Calculations on Ba on Hf's site next to Ta on Hf's site in monoclinic HfO2 (P21/c) (net spin 1 μB at charge -2 and 2 μB at charge -3) with r2SCAN (remark: the spin is unsure; the pair isn't bound at some charges; one charge would lose its carrier to a band; from an extrapolated curve; such barriers missed their lab check, and real ones can be far lower) yield a non-radiative electron-capture barrier by Marcus theory, starting from charge state -2 of 0.27 eV.
Calculations on W on Hf's site next to Y on Zr's site in HfZrO4 (Pc) (polar orthorhombic phase, Hf and Zr in alternate (001) planes, charge -1, spin 1, about C1 symmetry, nucleus: Zr with 7 O at 2.04 to 2.25 Å, 3.44 Å from the atom with the most spin) with PBEsol on HSE06 geometries (remark: hardly checked against measurements for such a metal; the isotropic part lacks core polarization) yield a b(⁹¹Zr) (axial hf coupling, A∥ = a + 2b) of -0.31 MHz.
Calculations on an In atom (bonded to 5 O; 2.73 Å from the defect) at an O vacancy (charge +2; the missing O was bonded to 1 In and 2 Zn; nearest metals Zn at 2.0 Å, Zn at 2.4 Å, In at 2.7 Å, Ga at 3.1 Å and Ga at 3.5 Å) in amorphous In-Ga-Zn oxide (In:Ga:Zn = 1:1:2) with HSE06 on r2SCAN geometries (remark: such values missed their lab check, which had only other elements; a learned potential made the glass) yield a C_Q (e²qQ/h) of ¹¹⁵In of -433 MHz.
Calculations on a shorted capacitor of polar (Pca21) Hf0.5Zr0.5O2 (001) between Ti-ended TiN(111) electrodes (8 cation planes thick, ordered alloy, rock-salt TiN strained to fit the film, abrupt single-domain model, polarization counted from cubic fluorite, with Nb in place of all the outermost cations and 1/2 O added for each outermost cation at its top interface) with TASK on r2SCAN+rVV10 geometries (remark: not checked against measurements; such voltages were far off in lab checks, mostly with the wrong sign) yield a built-in bias from the top-minus-bottom electron barrier difference at zero electric displacement of 1.02 V.